compound	space group	theory	remark	Pb4SSeTe2–Cd4SSeTe2 mixing energy (Pmmm endmembers as reference) [meV atom⁻¹]
Cd5Pb3S2Se2Te4	Fmmm	MS2	doubtful: it includes the strain energy of another functional's geometry	34.93